[HSE06 hybrid DFT] monoclinic ZrO2, oxygen-site vacancy (VO), charge +1, spin 1/2, on the O site with 3 Zr at a mean 2.09 Å, about C1 symmetry, nucleus: Zr with 6 O at 2.05 to 2.17 Å, 4.15 Å from the atom with the most spin (remark: hardly checked against measurements for such a metal; much of the isotropic part may be the PAW potential's error; the isotropic part is numerically unsure by about 3 MHz; the orbital term is left out, and may be large; the isotropic part lacks core polarization): ⁹¹Zr Fermi contact term A_iso = -53.1 MHz